First-principles data

Compound & Space group & Case & Functional & Remark & Result \\
\hline
tetragonal KCuTiN2 & P-4m2 & biaxially strained by +0.5% in the (001) plane & PBEsol & - & hole eff. mass (directional harmonic avg.) 1.452 m0; strain energy 0.370 meV per atom; average of the two in-plane principal stresses (tension taken as positive) 1.322 GPa \\
TiVO4 & Cmmm & +0.8% biaxial strain in the (100) plane & PBEsol & - & a 6.421 Å; unit-cell parameter b 6.553 Å; c 2.898 Å; density 4.434 g/cm3; avg. NN distance r$_{NN}$ 1.927 Å; shortest O–neighbor distance in the first coordination shell 1.922 Å \\
Ru2PdIrSi2 & P-6m2 & on the lattice of Ru2PdNiSi2 & LDA & - & density of states within about 0.2 eV of the Fermi energy 0.826 states/eV per atom \\
Li$_2$CdSi & P-6m2, #187 & - & r2SCAN & - & volume per atom 18.2 Å³/atom \\
ScIn$_2$GaN$_4$ & Cmmm, #65 & +1.5% strain applied along the [001] axis & PBE & - & strain energy 1.393 meV per atom; uniaxial stress σ (positive in tension) 2.642 GPa \\
CdHgZnTe$_3$ & Cm, #8 & - & Stillinger-Weber (force field) & - & arithmetic mean of the Voigt and Reuss shear moduli 17.82 GPa; E$_{Hill}$ 47.30 GPa; Poisson's ratio (Voigt–Reuss–Hill average) 0.327; polycrystalline P-wave velocity 3.239 km/s; isotropic aggregate V$_S$ 1.643 km/s; Debye temperature derived from elastic moduli 172.9 K \\
In3AlN4 & Pm & - & r2SCAN & - & m$_e$* 0.11 m0 \\
GeSiN$_2$O & P2$_1$, #4 & -2.4% equibiaxial strain in (001) & PBEsol & - & volume per atom 12.4 Å³/atom \\
Ti$_2$TaCo$_6$Al$_3$ & Pmm2, #25 & +1.5% biaxial strain parallel to (001), zero out-of-plane strain & MACE-MPA-0 (machine-learned potential) & - & strain energy 6.878 meV per atom; average of the two in-plane principal stresses (tension taken as positive) 5.491 GPa \\
Ba$_2$TiSnO$_6$ & Pmm2, #25 & - & PBEsol & doubtful: it includes the strain energy of another functional's geometry & heat of formation -2.73 eV per atom \\
Tl$_3$SbS$_3$ & R3m, #160 & +0.75% strain applied along the [11-20] axis & r2SCAN & - & strain energy 0.111 meV per atom; uniaxial stress σ (positive in tension) 0.150 GPa \\
ordered InP$_{0.2}$As$_{0.8}$ & Cm, #8 & -4.5% equibiaxial strain in (001) & r2SCAN & - & strain energy 37.38 meV per atom; average of the two in-plane principal stresses (tension taken as positive) -4.897 GPa \\